DFT results

We ran HSE06 on r²SCAN geometries on yttrium on the aluminum sublattice at a threading edge dislocation with b = 1/3⟨11-20⟩ in AlN in P6₃mc (Burgers vector 1/3⟨11-20⟩, line along [0001], glide plane (1-100), core structure: 4 ring, one defect per 10.0 Å of line) (remark: not checked against measurements) and found that its most stable charge state (at the core, Fermi level at mid-gap) is 0.00 e and its most stable charge state (in the bulk, Fermi level at mid-gap) is 0.00 e.